## ZrMoS2SeTe [P1]
MS0 results
remark: doubtful: it includes the strain energy of another functional's geometry
energy relative to the composition-weighted average of Mo2S2SeTe and Zr2S2SeTe in their Cm forms: 92.67 meV atom⁻¹